Calculated properties

Formula; Symmetry; System; Theory; Remark; Result
orthorhombic Nb3Al5; Cmmm, no. 65; -; PBEsol; -; cell volume per atom 16 A^3/atom
trigonal BaSi2; P-3m1, no. 164; (10-10)-plane biaxial strain: +1.5%, cell clamped out of plane; SevenNet-0 (machine-learned potential); -; "strain energy 3.168 meV per atom; mean in-plane stress (negative in compression) 1.282 GPa"
tetragonal Nb2Co2GaSb; I-42d, no. 122; -; HSE06; -; ΔHf -0.3 eV atom⁻¹
rhombohedral Pb3GeO8; R-3, no. 148; -; HSE06; -; calculated Eg 0.4 eV
L12 CrNi3; Pm-3m, no. 221; -; r2SCAN; without LO-TO splitting; ω_max(Γ) 290 cm⁻¹
orthorhombic Cd2Zn2STeSe2; Amm2, no. 38; -; PET-MAD-S 1.6 (machine-learned potential); -; cell volume per atom 26 A^3/atom
tetragonal B2NP; P-4m2, no. 115; +2.4% (001) biaxial strain; LAK; -; "hole effective mass mh* harmonically averaged over directions 0.314 m0; strain energy 15.15 meV per atom; mean in-plane stress (negative in compression) 11.25 GPa"
tetragonal BaPdInSi2; I4mm, no. 107; -; r2SCAN; -; ΔHf -0.5 eV atom⁻¹
MgGa2GeO6; R3; on the lattice of MgGa2SnO6; r2SCAN+D3(BJ); -; calculated Eg 3.2 eV
LaPdAs; I41md; -; PBEsol; -; bulk elastic modulus 105 GPa
tetragonal Mo2Ga; I4/mmm, no. 139; -; TPSS; -; "average DOS within approximately ±0.2 eV of the Fermi level 0.866 states/eV per atom; average electron speed at the Fermi level 3.234 10⁵ m/s"
monoclinic GeZr2O6; Cm, no. 8; -; SevenNet-0+D3(BJ) (machine-learned potential); -; ΔHf -2.7 eV atom⁻¹